DFT results

optB88-vdW//r2SCAN+rVV10 run on bare β-Mo2N(001), reaction Hf(NMe2)4 → C8H23HfN4* + H* (by C-H scission, on the surface's metal atoms; Hf(NMe2)4 = tetrakis(dimethylamido)hafnium), A = 1.44 nm² per cell (remark: r2SCAN+rVV10 missed its lab check on barriers; its electronic state is in doubt; r2SCAN+rVV10's magnetism here may be an artefact; the slab has a lower form) finished: transition-state energy relative to the adsorbed state = 0.63 eV, apparent barrier (transition state vs. separated reactants) = -3.00 eV
transition-state theory on rev-vdW-DF2//r2SCAN+rVV10 run on Ru(10-10) (clean surface), MoCl5 adsorbed on a full inhibitor layer of (dimethylamino)trimethylsilane (bound by SiMe3(NMe2) → SiC5H14N* + ½ H2; 2.2 per nm²), cell footprint 0.92 nm², gas pressure set to 10 Pa (remark: not checked against measurements; its electronic state is in doubt; r2SCAN+rVV10's magnetism here may be an artefact; with estimated vibrations) finished: log10 of the equilibrium fractional coverage by the intact molecule at 400 °C, ignoring reactions = 0.0
optB88-vdW//r2SCAN+rVV10 run on clean TiN(100), reaction Mo(CO)6 → Mo(CO)5* + CO* at a full inhibitor layer of 1,3-dimethylimidazol-2-ylidene (bound by IMe → C5H7N2* + ½ H2; 3.4 per nm²), A = 1.78 nm² per cell (remark: not checked against measurements; an unconfirmed saddle; its electronic state is in doubt) finished: apparent barrier (transition state vs. separated reactants) = -0.40 eV, transition-state energy difference between the inhibited and uninhibited surfaces (inhibited − uninhibited, each at its best site) = 0.42 eV
optB88-vdW//r2SCAN+rVV10 run on Mo(110) (clean surface), reaction MoCl5 → MoCl4* + Cl* at a full inhibitor layer of butyltrihydroxysilane (bound by Si(nBu)(OH)3 → SiC4H11O3* + ½ H2; 5.2 per nm²), A = 1.54 nm² per cell (remark: not checked against measurements; includes a rearrangement of the surface; other bonds change too; the inhibitors move aside, over an unknown barrier; the reference layer relaxed to a lower form) finished: ΔE, separated reactants → adsorbed products = 0.63 eV
r2SCAN+rVV10 run on disordered RuO2 layer on Ru(0001), with 3.8 OH per nm² (a model of ruthenium's native oxide), reaction C4H12NSi* + H2 → C4H13NSi + H* at a full inhibitor layer of bis(dimethylamino)dimethylsilane (bound by SiMe2(NMe2)2 + H* → SiC4H12N* + C2H7N; 1.9 per nm²), A = 1.57 nm² per cell (remark: one patch of a glass that a learned potential made; the reference surface relaxed to a lower form) finished: Si–H separation at the saddle point for the bond that forms = 1.74 angstrom, H–O separation at the saddle point for the bond that forms = 1.19 angstrom, H-H separation in the transition state, bond broken in the reaction = 1.05 angstrom, dTS(Si–O) of the bond cleaved in the reaction = 1.86 angstrom, minimum possible magnitude of the transition state's imaginary frequency = 1276 cm^-1
transition-state theory on r2SCAN+rVV10 run on OH-terminated amorphous Al2O3 (7.2 OH nm⁻²), reaction O-H* + AlMe2(OiPr) → O-AlMe2* + iPrOH (AlMe2(OiPr) = isopropoxodimethylaluminium) at a full inhibitor layer of aniline (bound by aniline + OH* → C6H6N* + H2O; 4.5 per nm²), less one molecule per cell,, cell footprint 1.11 nm², gas pressure set to 10 Pa (remark: not checked against measurements; from a constrained structure, not a true saddle; one patch of a glass that a learned potential made; the slab has a lower form; the top may be a constrained point on the way into the layer; with estimated vibrations) finished: lg(r_net / s⁻¹) per site, competing pathways excluded, T = 150 °C = -8.2, lg(r_net / s⁻¹) per site, competing pathways excluded, T = 250 °C = -7.8, lg(r_net / s⁻¹) per site, competing pathways excluded, T = 350 °C = -7.5
transition-state theory on ωB97M-V//r2SCAN+rVV10 run on hydroxylated monoclinic ZrO2(-111), with 4.5 bridging OH per nm², carrying the product of Ru(chd)(CO)3 → Ru(chd)(CO)2* + CO, reaction Ru(chd)(CO)2* + H2 → RuH(CO)2(chd·H)*, cell footprint 1.33 nm², gas pressure set to 10 Pa (remark: not checked against measurements; other bonds change too; the adsorbed and transition states count from slightly different forms of the surface; the path runs on past a lower product; the product can fall back, so it assumes a further step that takes 1 s; the reference surface relaxed to a lower form; the saddle may be that of another motion; with estimated vibrations) finished: lg(r_net / s⁻¹) per site, competing pathways excluded, T = 150 °C = -16.1, lg(r_net / s⁻¹) per site, competing pathways excluded, T = 250 °C = -14.9, lg(r_net / s⁻¹) per site, competing pathways excluded, T = 350 °C = -14.1, lg(r_net / s⁻¹) per site, competing pathways excluded, T = 450 °C = -13.5
transition-state theory on r2SCAN+rVV10 run on bare W(110), reaction [C5H14NSi]* + Al(iBu)3 → iBu* + [C5H14NSi]Al(iBu)2* (Al(iBu)3 = triisobutylaluminium) at a full inhibitor layer of (dimethylamino)trimethylsilane (bound by SiMe3(NMe2) → SiC5H14N* + ½ H2; 2.0 per nm²), 1.48 nm² cell, gas at 10 Pa (remark: not checked against measurements; the product can fall back, so it assumes a further step that takes 1 s; with estimated vibrations) finished: lg(r_net / s⁻¹) per site, competing pathways excluded, T = 150 °C = -25.6, lg(r_net / s⁻¹) per site, competing pathways excluded, T = 250 °C = -21.5, lg(r_net / s⁻¹) per site, competing pathways excluded, T = 350 °C = -20.1
transition-state theory on r2SCAN+rVV10 run on cobalt (0001) with 100% of its fcc hollows filled by adsorbed H, reaction Ru(tmm)(CO)3 → C7H5O3Ru* + H* (by C-H scission; Ru(tmm)(CO)3 = tricarbonyl(trimethylenemethane)ruthenium), cell footprint 0.84 nm², gas pressure set to 10 Pa (remark: this method missed its lab check on sticking probabilities; another reaction may be faster; assumes that the H is carried off; with estimated vibrations) finished: lg(r_net / s⁻¹) per site, competing pathways excluded, T = 150 °C = -22.4, lg(r_net / s⁻¹) per site, competing pathways excluded, T = 250 °C = -18.4, lg(r_net / s⁻¹) per site, competing pathways excluded, T = 350 °C = -15.7, lg(r_net / s⁻¹) per site, competing pathways excluded, T = 450 °C = -13.7
ωB97M-V//r2SCAN+rVV10 run on OH-terminated amorphous HfO2 (6.7 OH nm⁻²), reaction O-H* + Hf(NMe2)4 → O-Hf(NMe2)3* + HNMe2 (Hf(NMe2)4 = tetrakis(dimethylamido)hafnium) at a full inhibitor layer of 1,2-ethanedithiol (bound by ethanedithiol + OH* → C2H5S2* + H2O; 3.3 per nm²), A = 1.19 nm² per cell (remark: not checked against measurements; a surface atom is drawn up, over an unknown barrier; one patch of a glass that a learned potential made) finished: ΔE, separated reactants → adsorbed products = -1.16 eV, ΔE, separated reactants → separated products = -0.35 eV
r2SCAN+rVV10 run on wurtzite-phase ZnO(0001) hydroxylated to a coverage of 5.6 bridge-bonded OH per nm², reaction O-H* + Ru(EtCp)2 → O-Ru(EtCp)* + EtCpH (Ru(EtCp)2 = bis(ethylcyclopentadienyl)ruthenium) at a full inhibitor layer of (dimethylamino)trimethylsilane (bound by SiMe3(NMe2) + H* → SiC3H9* + C2H7N; 2.8 per nm²), less one molecule per cell,, A = 1.44 nm² per cell (remark: not checked against measurements; the polar slab has an unscreened field) finished: ΔE, separated reactants → adsorbed products = 0.98 eV
r2SCAN+rVV10 run on bare Pt(111), reaction Ru(tmm)(CO)3 → C7H5O3Ru* + H* (by C-H scission; Ru(tmm)(CO)3 = tricarbonyl(trimethylenemethane)ruthenium) at a full inhibitor layer of 3-hexyne (bound by hexyne → C6H9* + ½ H2; 3.0 per nm²), 1.67 nm² cell (remark: not checked against measurements; an unconfirmed saddle) finished: apparent barrier (transition state vs. separated reactants) = 2.18 eV, transition-state energy relative to the adsorbed state = 2.83 eV, transition-state energy difference between the inhibited and uninhibited surfaces (inhibited − uninhibited, each at its best site) = 5.21 eV